GGA-PBEsol run on Na₄Br₂IClF₄ (Amm2) finished: bulk modulus = 20 GPa